1. amorphous form of InGaZnO4, O atom (bonded to 1 In, 1 Ga and 1 Zn; 3.35 Å from the defect) at an O vacancy (charge 0; the missing O was bonded to 2 In and 2 Zn; nearest metals In at 1.4 Å, Zn at 1.8 Å, In at 2.4 Å, Zn at 2.8 Å and In at 3.8 Å): HSE06 on r²SCAN geometries (remark: such values missed their lab check; a learned potential made the glass) C_Q(¹⁷O) 4.63 MHz